[HSE03] S4 Sn1 Zr1 (P2/m), sheet, thickness of 4 layers: E_vac − E_CBM = 6.29 eV
[PBEsol] Cd1 S1 Se1 Zn1 (11-20) surface (P3m1), 4.0 Å thick film: E_vac − E_CBM = 3.58 eV
[PBEsol] Cd1 Hg4 S5 (100) surface (Imm2), 4.2 Å thick film: E_vac − E_CBM = 4.23 eV
[PBEsol] As4 Ga3 In2 P1 (11-20) surface (R3m), 4.1 Å thick film: E_vac − E_CBM = 3.69 eV
[PBEsol] Hg1 Mg1 S5 Zn3 (11-20) surface (R3m), 7.8 Å thick film: E_vac − E_CBM = 4.03 eV
[LDA] Mo2 S3 Se1 (P2_1/m), sheet, 1-layer (remark: doubtful): E_vac − E_CBM = 4.15 eV
[PBE] As2 Ga1 In1 (11-20) surface (P3m1), 8.4 Å thick film: E_vac − E_CBM = 4.00 eV
[PBE] O4 Si1 Ti1 (100) surface (Cmmm), 9.4 Å thick film: E_vac − E_CBM = 6.76 eV
[PBE] O2 Si1, (100) film, thickness ≈ 13 Å: E_vac − E_CBM = 3.96 eV
[LDA] zircon-type HfSiO4 (110) surface, 9.3 Å thick film: E_vac − E_CBM = 3.58 eV
[PBE] M'-YTaO4 (010) surface (P2/c), 11.1 Å thick film: E_vac − E_CBM = 3.33 eV
[PBEsol] beta-Si3N4 (P63/m), (0001) surface, 5.9 Å film: E_vac − E_CBM = 3.75 eV; vs experiment: Si3N4 (amorphous): electron affinity = 2.1 eV